Simulation summary

[r2SCAN+rVV10] NaSiTe2 in P-1: elongation of the equilibrium shape = 1.07, flatness of the equilibrium shape = 1.52, share of the equilibrium shape on its main form of face = 26 %, mean surface energy of the equilibrium shape = 0.32 J/m², formation energy of a 5 nm particle = -0.443 eV per atom, sphericity of the equilibrium shape = 0.86
[HSE06] WCa2O5 in P21/c: formation energy = -2.7 eV/atom
[r²SCAN] RuW3Hf2(11-26) surface in R-3m: work function = 4.0 eV
[HSE06] Na2Si6O13 in C2/c: calculated least direct gap = 6.74 eV
[RPBE] Co4Mn2Y3(103) surface in I41/amd: adsorption energy of whole N2 in RPBE = -1.22 eV
[r2SCAN+D3] osmium tribromide (OsBr3) in P63/mcm (remark: the magnetic order is undecided): net magnetic moment = 0.1 μB/atom
[HSE06] Na4Cu6Cd2As4S13 in I-42m: calculated least direct gap = 2.41 eV, density = 3.52 g/cm³, energy above competing phases = 30 meV/atom
[r²SCAN] OsTaHf2(310) surface in Fm-3m: work function = 3.4 eV
[optB86b-vdW] Mo2TeI2 in Cmcm: volume = 30 Å³/atom
[an estimate of Ce³⁺'s light (r2SCAN+U ΔSCF and a learned potential's force constants)] Ca2Li3PN4 in P21/m (remark: in a strongly distorted host): estimated Stokes shift of Ce³⁺ = 0.55 eV, estimated width of each of Ce³⁺'s two emission bands at 300 K = 309 meV
[r²SCAN] AuBi in Cmcm: volume = 24 Å³/atom
[r²SCAN] ReTa11Ge24 in C222: volume = 16 Å³/atom
[r²SCAN] Ho2GeO5 in P21/c (remark: 4f moments left out): net magnetic moment = 0.0 μB/atom
[r2SCAN+D4] NbTiTe4 in P21/m: shear modulus = 20 GPa, Young's modulus = 49 GPa
[r²SCAN] CuLa4Sb4 in P42/nmc: net magnetic moment = 0.0 μB/atom
[r2SCAN+rVV10] GaInTe2(31-42) surface in R3m (remark: may be polar): surface energy = 0.3 J/m2